r2SCAN+rVV10 run on α-cristobalite SiO2(101) with 4.9 single silanols per nm², band of the Si-O stretch of OH bonded to Si (mixed with the bend of OH bonded to Si; motion of the slab's own bonds; 6 modes per cell) at the reacting site before the step O-H* + SiMe3(NMe2) → O-SiMe3* + HNMe2, 1.6 nm² cell (remark: not checked against measurements) finished: absolute IR intensity A per cell (E-field perpendicular to the surface) = 480 km/mol